## TaPt$_{8}$ (I4/mmm)
PET-OMat-S (machine-learned potential) results
compression modulus: 246 GPa

## Y$_{2}$AuZn$_{3}$Ga$_{4}$ (C222), point defect $\mathrm{Ge_{Ga}}$ (site 1 of 3), substitution level 1/12
r²SCAN results
substitutional energy: 0.41 eV

## Ba$_{3}$IrO$_{6}$, thin film exposing the (010) face, thickness ≈ 12 Å, indices referred to the ordered cell
HSE results
remark: not the ground state
magnetic moment: 0.30 μ_B/atom

## Ti$_{4}$N$_{3}$ (Cmmm), point defect $\mathrm{Sn_{Ti}}$ (5-fold site), substitution level 1/16
r2SCAN+SOC results
DOS near E$_{F}$ (about ±0.4 eV): 0.499 states/eV per atom

## Na$_{3}$Sr$_{2}$CaSb$_{2}$Bi (Amm2), point defect $\mathrm{v_{Bi}}^{0}$, 36-atom host supercell
DFT-LDA results
remark: doubtful
total magnetic moment per cell: 0.153 Bohr magnetons
largest local spin magnetic moment μ$_{spin}$: 0.016 Bohr magnetons

## YAgSnTe$_{3}$ (P2$_{1}$/m), point defect $\mathrm{v_{Ag}}^{0}$, 24-atom supercell, referenced to the pure elements
SOGGA11 results
remark: doubtful: it includes the strain energy of another functional's geometry
formation energy: 1.25 eV

## CaInClBr$_{2}$ (Cmcm)
HISS results
calculated band gap: 4.25 eV

## ScPd5Zn4 (P4/mmm)
PET-OMAD-S (machine-learned potential) results
lowest zone-centre optic mode frequency (negative when imaginary): 58.10 cm^-1